We ran r2SCAN meta-GGA on a dilute Re impurity in hexagonal NbSi2 and found that its enthalpy of solution of Re substituting for Nb is -0.71 eV, its ΔH_sol(Re on Nb site) at saturation is 0.44 eV, its volume change per Re atom substituting for Nb is -6.1 Å^3 and its E_b(Re_Nb–vacancy) is 0.42 eV.